Within r2SCAN+rVV10, CuAgRuTa in No. 47 is found to have a calculated band gap of 0.0 eV.
Within SevenNet-l3i5 (machine-learned potential), PbSr₂O₄ in No. 139 is found to have a bulk modulus of 96 GPa.